DFT results

With r2SCAN, we obtain for a-SiO2 with a Rh3Nb overlayer (remark: a learned potential made the glass) an effective work function of 4.31 eV, a separated-electrode WF of 4.49 eV and a work per unit area to separate the interface without relaxation of 0.903 J m⁻².
Calculations on the Ba0.5Pb0.5HfO3/PbSnO3 heterojunction on Ba0.5Pb0.5HfO3(001) with a dielectric-dependent hybrid+SOC yield a valence band discontinuity ΔEv (positive if higher in the first layer) of -0.0205 eV, a calculated Eg(first layer) of 4.49 eV and a calculated Eg(second layer) of 2.95 eV.
Calculations on R-3c PrAlO3(11-20)/I-42d CuGaS2(110) with r2SCAN+rVV10 with HSE06 band edges (remark: 4f levels left out) yield a valence band discontinuity ΔEv (positive if higher in the film) of -2.78 eV and a conduction band discontinuity ΔEc (positive if higher in the film) of 0.476 eV.
With an estimate of the branch point (r2SCAN), we obtain for Mg2CdSe3 in Cc a branch-point energy relative to the valence band maximum of 1.87 eV.
With HSE06+SOC, we obtain for AlP0.125Sb0.875/GaAs0.5Sb0.5 on InP(001) a conduction band discontinuity ΔEc (positive if higher in the second layer) of -0.326 eV, a valence band discontinuity ΔEv (positive if higher in the first layer) of -0.0960 eV, a calculated Eg(first layer) of 1.16 eV and a calculated Eg(second layer) of 0.741 eV.
With r2SCAN+rVV10 with HSE06 band edges, we obtain for Pa-3 RuS2(100)/P-43m Cu3NbSe4(100) a valence band discontinuity ΔEv (positive if higher in the film) of -0.0423 eV and a conduction band discontinuity ΔEc (positive if higher in the film) of -0.442 eV.
With r2SCAN+rVV10 with HSE06 band edges, we obtain for Fm-3m Rb2O(111)/R-3c RhF3(01-12), coincidence cell 2 a valence band discontinuity ΔEv (positive if higher in the film) of 1.24 eV and a conduction band discontinuity ΔEc (positive if higher in the film) of 0.780 eV.
With r2SCAN+rVV10 with HSE06 band edges, we obtain for an I4_1md NbAs(001) contact to I-42m Ag2ZnSnS4(001) (remark: this method failed a lab check: a barrier's change between two metals on one substrate) an n-type Schottky barrier of -0.0647 eV and a p-type Schottky barrier of 1.39 eV.
With r2SCAN+rVV10, we obtain for Fm-3m ScS(100) with a Fm-3m Pt(111) overlayer, coincidence cell 2 a work of separation of 3.19 J m⁻², a closest atomic contact across the interface of 2.46 Å and a contact potential difference Φ(film) − Φ(substrate) of 3.08 eV.
Calculations on Sc2CoCuSn2 in P3m1 with r2SCAN yield a formation energy per atom of -0.5 eV atom⁻¹.
Calculations on a Fm-3m Al(111) contact to P6_3/mmc BaAgSb(0001) with r2SCAN+rVV10 with HSE06 band edges (remark: this method failed a lab check: a barrier's change between two metals on one substrate) yield an n-type Schottky barrier of 0.801 eV and a p-type Schottky barrier of -0.446 eV.
Calculations on Im-3 IrP3(110)/I-42d CuInSe2(110) with r2SCAN+rVV10 with HSE06 band edges yield a valence band discontinuity ΔEv (positive if higher in the film) of 1.21 eV and a conduction band discontinuity ΔEc (positive if higher in the film) of 1.17 eV.
Calculations on Pnma Sb2Se3(100)/P4_2/mnm SnO2(100) with r2SCAN+rVV10 with HSE06 band edges yield a valence band discontinuity ΔEv (positive if higher in the film) of 2.76 eV and a conduction band discontinuity ΔEc (positive if higher in the film) of 1.25 eV.
Calculations on P-62m NaO(10-10) with a Fd-3m HfMo2(110) overlayer with r2SCAN+rVV10 (remark: this method failed a lab check: work of separation) yield a work of separation of 5.08 J m⁻².
Calculations on Pna2_1 MgGeN2(100) with a R-3m KErS2(0001) overlayer with r2SCAN+rVV10 yield a work of separation of 0.352 J m⁻², a closest atomic contact across the interface of 2.96 Å and an interface dipole Δ of -2.30 eV.
Calculations on Pm-3m BaSnO3(100) with an I-4 InPS4(100) overlayer with r2SCAN+rVV10 yield a work of separation of 0.272 J m⁻², a closest atomic contact across the interface of 2.79 Å and an interface dipole Δ of -0.518 eV.